Computed values

According to DFT-PBEsol, the (010) surface of In2AlGaP4 in Cm (10.1 Å film) has an ionization energy of 5.38 eV.

According to DFT-PBEsol, body-centered tetragonal In (001) (14.0 Å thin film) has a calculated Eg of 0.00 eV. Experimentally, bulk In (I4/mmm) has a band gap of 0 eV (a metal, no gap).